DFT results

[r2SCAN+rVV10] GaReI6 (space group P6322): enthalpy of formation = -0.19 eV per atom